DFT results

Y<sub>5</sub>Cu<sub>2</sub>O<sub>4</sub>(OH)<sub>2</sub>Se<sub>2</sub>S<sub>2</sub> [R-3m, No. 166], (0001) slab
functional: r2SCAN+D4
work function Φ: 1.56 eV

CaTiTeO<sub>6</sub> [Pna2<sub>1</sub>, No. 33], (110) slab
functional: r2SCAN
surface energy σ: 1.24 J m⁻²

RhTc<sub>2</sub>O<sub>6</sub> [P4<sub>2</sub>/mnm, No. 136], neutral O vacancy (V<sub>O</sub>), oxygen-rich environment
functional: r2SCAN
ΔE<sub>f</sub>: 3.98 eV

LiGaWTeO8 [P2], neutral O vacancy
functional: r2SCAN
change in net magnetic moment per vacancy: 0.00 Bohr magnetons

Mg3CdSe4 [Pmn21]
functional: HSE06+D3
magnetic moment: 0.00 μB per atom

Zr<sub>3</sub>Bi<sub>2</sub>N<sub>2</sub> [R-3m, No. 166]
functional: r2SCAN
formation energy: -1.19 eV/atom

NbVO<sub>2</sub>F<sub>6</sub> [Amm2, No. 38]
functional: r2SCAN+rVV10
calculated E<sub>gap</sub>: 2.82 eV

Cu<sub>7</sub>GaAl<sub>6</sub>O<sub>14</sub> [C2/m, No. 12], O-site N (N<sub>O</sub>)
functional: the study of a defect (r2SCAN, along one configuration coordinate)
Huang-Rhys factor of the defect: 2.4
acceptor emission bandwidth at RT: 0.32 eV

ScTi5N3 [C2/m]
functional: PBEsol
formation energy: -1.41 eV/atom

MnNi2Ga3 [P-3m1]
functional: r2SCAN
largest site-resolved magnetic moment: 3.48 Bohr magnetons
μ<sub>0M</sub>: 0.00 T
magnitude of the spin polarisation of the Fermi-level density of states: 0.00 %
magnetic energy difference ΔE = E<sub>other</sub> − E<sub>FM</sub> (lowest-energy other order): -17 meV per magnetic atom

RaCu<sub>2</sub>TiS<sub>4</sub> [P3<sub>1</sub>21, No. 152]
functional: r2SCAN+rVV10
bulk modulus K: 67 GPa

Ni<sub>24</sub>Ir<sub>5</sub> [I-43m, No. 217], (100) slab
functional: r2SCAN
surface energy σ: 2.18 J m⁻²

Mg<sub>13</sub>NbV<sub>6</sub>F<sub>40</sub> [Pmmm, No. 47], (101) slab
functional: r2SCAN+U
remark: may be polar
surface energy σ: 1.00 J m⁻²

dicalcium diarsenate [Fd-3m, No. 227]
functional: r2SCAN
formation energy: -2.08 eV/atom

CaAg<sub>2</sub>SnO<sub>4</sub> [C2/c, No. 15]
functional: r2SCAN+rVV10
magnetic moment: 0.00 μB per atom

aluminium chromate [R-3, No. 148]
functional: r2SCAN
shear modulus G: 33 GPa
Young's modulus: 74 GPa